Calculated properties

Au8InSn2 [C2/m, no. 12], biaxial ε∥ = -1.5%, (001) plane; HISS; theoretical Eg: 0.00 eV
Pt10PbGe [Pmmm]; HISS; theoretical Eg: 0.00 eV